At the TASK level, an In vacancy near the interface of Al<sub>2</sub>O<sub>3</sub> on In-terminated InP(001) (9.4 Å into the InP from interface 2, the lower cation-terminated (001) face of InP against Al2O3, at a site bonded to 4 P) (remark: one site in one model; a metastable level in HSE06; the same calculation in HSE06 missed its lab check) shows a Fermi level position above the InP VBM where the stable charge state changes between -2 and -3 of 0.87 eV.